Computed values

With r2SCAN+rVV10, we obtain for a shorted MIM structure with TiN(001) plates and a (001)-oriented P4mm PbZr0.5Ti0.5O3 insulator (17 cation planes thick, ending in PbO, ordered alloy, rock-salt TiN strained to fit the film, abrupt single-domain model) (remark: not checked against measurements; the electrode is strained by up to 5.5%; sensitive to spin; a band edge is near the Fermi level in r2SCAN+rVV10, so carriers may spill into the film) an electric displacement at the centre of the film of 89.6 μC/cm2.

With r2SCAN+rVV10, we obtain for a shorted metal/ferroelectric/metal capacitor with a tetragonal BaTiO3 (001) film (space group P4mm) between a SrO-ended SrRuO3(001) bottom contact and a Pd(001) top contact (17 cation planes terminated by TiO2, cubic perovskite SrRuO3 and fcc Pd electrodes strained to the film, abrupt, single domain, P pointing away from the top electrode) (remark: not checked against measurements; sensitive to spin; a band edge is near the Fermi level in r2SCAN+rVV10, so carriers may spill into the film) an electric displacement at the centre of the film of 30.7 μC/cm2.